Within HSE06 hybrid DFT, orthorhombic Cs2RuONI5 (Pnma, no. 62) is found to have a calculated E_gap of 2.17 eV.